| formula | space group | case | functional | remark | lowest optical-branch frequency at the BZ center (negative for an imaginary mode) [cm-1] |
|---|---|---|---|---|---|
| GeSi₇C₇Sn | P3m1 | - | GFN1-xTB (tight binding) | - | 53.61 |
| Cs₂CdSnCl₆ | P4/mmm | - | PET-OMAD-S (machine-learned potential) | - | 29.68 |
| ordered CdSe₀.₅Te₀.₅ | R3m | (0001) biaxial strain, ε_∥ = +2%, ε_⊥ = 0 | revPBE+D3(BJ) | - | 28.94 |
| HfTaC2 | P4/mmm | - | SevenNet-l3i5 (machine-learned potential) | - | 124.4 |
| Cd₂Zn₂S₃Se | P3m1 | - | Stillinger-Weber (force field) | - | 63.05 |
| CoRuAl | F4̄3m | - | SevenNet-l3i5 (machine-learned potential) | - | 177.4 |
| MgLu₂O₄ | I4/mmm | pressure: 4.5 GPa | PBE | doubtful | -167.7 |
| ordered Mg₀.₅Zn₀.₅O | P3m1 | (0001) biaxial strain, ε_∥ = +1.5%, ε_⊥ = 0 | rigid-ion Morse (force field) | - | 142.2 |